Simulation summary

| Formula | Theory | Remark | Result |
|---|---|---|---|
| amorphous AlTaO4 on GaN | r²SCAN with hybrid band edges | a learned potential made the glass; this method failed a lab check: barrier for electrons | conduction-band offset (insulator minus the semiconductor) 1.95 eV |
| CaI2/GeSe bilayer | HSE06 with r²SCAN's spin-orbit shift | - | calculated band gap of the bottom layer 1.82 eV; calculated band gap of the top layer 4.65 eV |